| Formula | Symmetry | System | Functional | Voronoi atomic spin population ρ [electrons] |
|---|---|---|---|---|
| c-Si | - | S-Cl pair (S(Si)–Clᵢ), charge 0, spin 1/2, about Cs symmetry, nucleus: Si with 3 Si at 2.30 to 2.31 Å, with the most spin | r2SCAN on HSE06 geometries | 0.427 |
| 4H-SiC | P63mc | interstitial Ti, 4H polytype, charge +2, spin 1, about C3v symmetry, nucleus: Si with 4 C at 1.88 Å, 3.95 Å from the atom with the most spin, mean of 3 alike | PBEsol on HSE06 geometries | 0.014 |
| monoclinic HfO₂ | P2₁/c | Ti at an interstitial site, charge +1, spin 1/2, about Ci symmetry, nucleus: Hf with 7 O at 2.03 to 2.24 Å, 3.3 Å from the atom with the most spin, mean of 2 alike | DD-PBE0 on HSE06 geometries | 0.001 |